Simulation summary

When a Zn atom (bonded to 4 O; 2.95 Å from the defect) at interstitial H (charge +1; as a hydroxyl; nearest metals Zn at 2.4 Å, Zn at 2.5 Å, Zn at 2.5 Å, In at 2.8 Å and Zn at 2.9 Å) in amorphous In-Zn oxide (In:Zn = 2:1) is calculated with r²SCAN (remark: such values missed their lab check; a learned potential made the glass), the ⁶⁷Zn quadrupolar coupling constant C_Q is 26.1 MHz and the η_Q is 0.29. When an Au_Si center in 3C-carborundum (F-43m, cubic) (3C polytype, charge -1, spin 1, about C3v symmetry, nucleus: C with 4 Si at 1.87 to 1.89 Å, 4.82 Å from the atom with the most spin, mean of 3 alike) is calculated with r2SCAN on HSE06 geometries (remark: the ground state is unsure; in a test radical the isotropic part was over 25% off the all-electron value), the isotropic ¹³C hyperfine coupling constant is 3.48 MHz and the b(¹³C) (where A∥ = a + 2b) is 1.16 MHz.